According to GGA-PBEsol, NaLaHfSnO6 [R3, no. 146] has an elastic constant C44 of 58.43 GPa, a highest zone-centre vibration of the computed cell of 770.7 cm⁻¹, an energy of mixing from NaLaSn2O6 and NaLaHf2O6 in the R3 structure of -10.86 meV/atom, a Poisson's ratio (Hill average) of 0.305, a longitudinal speed of sound in a polycrystal of 5.779 km/s and a transverse speed of sound in a polycrystal of 3.060 km/s.

At the HSE level, Ca2Au2AsP [P3m1, no. 156] (remark: doubtful) shows an elastic constant C44 of 26.53 GPa, a Poisson's ratio (Hill average) of 0.285, a longitudinal speed of sound in a polycrystal of 3.988 km/s, a transverse speed of sound in a polycrystal of 2.188 km/s and an elastic Debye temperature of 260.3 K.

According to r²SCAN, Fe2RuZn3 [P4/mmm, no. 123] has an elastic constant C44 of 78.34 GPa and a largest spin moment on one atom of 2.887 μB.

According to r²SCAN, Ca2PdAu [Fm-3m] has an elastic constant C44 of 26.27 GPa, a Poisson's ratio (Hill average) of 0.313, a longitudinal speed of sound in a polycrystal of 3.594 km/s, a transverse speed of sound in a polycrystal of 1.876 km/s and an elastic Debye temperature of 220.8 K.

At the HSE level, PtGaGe [F-43m] shows an elastic constant C44 of 31.43 GPa, a Poisson's ratio (Hill average) of 0.405, a longitudinal speed of sound in a polycrystal of 3.976 km/s, a transverse speed of sound in a polycrystal of 1.591 km/s and an elastic Debye temperature of 205.8 K.

At the SevenNet-l3i5 (machine-learned potential) level, HfAu2In [P4/mmm, no. 123] (remark: doubtful: it relaxed to a cell whose proportions differ from the given one's by over 8%) shows an elastic constant C44 of 7.21 GPa, a Poisson's ratio (Hill average) of 0.456, a longitudinal speed of sound in a polycrystal of 2.802 km/s, a transverse speed of sound in a polycrystal of 0.794 km/s and an elastic Debye temperature of 99.38 K.

At the BEEF-vdW level, MgTiPd2 [Fm-3m, no. 225] shows an elastic constant C44 of 55.14 GPa, a Poisson's ratio (Hill average) of 0.356, a longitudinal speed of sound in a polycrystal of 4.796 km/s, a transverse speed of sound in a polycrystal of 2.270 km/s and an elastic Debye temperature of 300.0 K.

According to PET-MAD-S 1.6+D3(BJ) (machine-learned potential), Fr3LuF6 [I4/m] has an elastic constant C44 of 2.14 GPa and a Poisson's ratio (Hill average) of 0.379.

According to PET-OMAD-S (machine-learned potential), beta-BeO has an elastic constant C44 of 120.8 GPa, a Poisson's ratio (Hill average) of 0.257, a longitudinal speed of sound in a polycrystal of 11.01 km/s, a transverse speed of sound in a polycrystal of 6.297 km/s and an elastic Debye temperature of 1081 K. In experiments on BeO (P63mc), the Poisson's ratio is 0.25 (ceramic, rough typical value) and the Debye temperature is 1200 K (approximate). In experiments on BeO (wurtzite, P63mc), the longitudinal speed of sound is 12.157 km/s (298 K, Hill average from single-crystal constants, ultrasonic pulse) and the transverse speed of sound is 7.411 km/s (298 K, Hill average from single-crystal constants, ultrasonic pulse).

According to PET-OMat-S+D3(BJ) (machine-learned potential), LiTaO2 [P63/mmc, no. 194] has an elastic constant C44 of 54.48 GPa, a highest zone-centre vibration of the computed cell of 674.1 cm⁻¹, a Poisson's ratio (Hill average) of 0.233, a longitudinal speed of sound in a polycrystal of 5.497 km/s, a transverse speed of sound in a polycrystal of 3.242 km/s and an elastic Debye temperature of 507.7 K.

At the SevenNet-0 (machine-learned potential) level, Mo2CGe [R3m] shows an elastic constant C44 of 46.81 GPa, a Poisson's ratio (Hill average) of 0.373, a longitudinal speed of sound in a polycrystal of 5.395 km/s, a transverse speed of sound in a polycrystal of 2.430 km/s and an elastic Debye temperature of 343.7 K.

At the PET-MAD-S 1.6 (machine-learned potential) level, Li2GaAlO4 [I-4] shows an elastic constant C44 of 85.70 GPa, a Poisson's ratio (Hill average) of 0.275, a longitudinal speed of sound in a polycrystal of 7.035 km/s, a transverse speed of sound in a polycrystal of 3.917 km/s and an elastic Debye temperature of 595.3 K.

At the PET-OMat-S (machine-learned potential) level, Ag4CuAl5 [P4/mmm, no. 123] shows an elastic constant C44 of 4.16 GPa and a Poisson's ratio (Hill average) of 0.426.

At the SevenNet-l3i5 (machine-learned potential) level, YNi2Ga [R-3m, no. 166] shows an elastic constant C44 of 29.39 GPa, a Poisson's ratio (Hill average) of 0.332, a longitudinal speed of sound in a polycrystal of 4.698 km/s, a transverse speed of sound in a polycrystal of 2.354 km/s and an elastic Debye temperature of 306.4 K.

At the PET-OMat-S (machine-learned potential) level, TiNi2As2 [P-3m1] shows an elastic constant C44 of 35.30 GPa, a Poisson's ratio (Hill average) of 0.362, a longitudinal speed of sound in a polycrystal of 5.214 km/s, a transverse speed of sound in a polycrystal of 2.426 km/s and an elastic Debye temperature of 328.2 K.

At the PET-OMat-S (machine-learned potential) level, ErRh2PtB [P4/mmm, no. 123] shows an elastic constant C44 of 49.81 GPa, a Poisson's ratio (Hill average) of 0.327, a longitudinal speed of sound in a polycrystal of 4.720 km/s, a transverse speed of sound in a polycrystal of 2.394 km/s and an elastic Debye temperature of 324.0 K.